Calculated properties

## wurtzite GaN in P63mc, In on Ga's site next to Mn on Ga's site, charge +1, spin 3/2, about C1 symmetry, nucleus: Ga with 4 N at 1.93 to 1.99 Å, 3.21 Å from the atom with the most spin
HSE results
remark: the isotropic part lacks core polarization
principal value of A(⁶⁹Ga) closest to zero: 21.7 MHz
intermediate-magnitude principal value of the ⁶⁹Ga hyperfine tensor: 22.1 MHz
gallium-69 hyperfine parameter along the principal axis of strongest coupling: 27.6 MHz